Calculated properties

r2SCAN+rVV10 run on fluorinated bixbyite Y2O3(111), with 3.1 bridging F per nm², surface Y atom (bonded to 5 O; 1.1 Å below the surface's top heavy atom; one of 3 alike) finished: Y-O bond length (min) = 2.18 Å, largest bond length d(Y–O) = 2.43 Å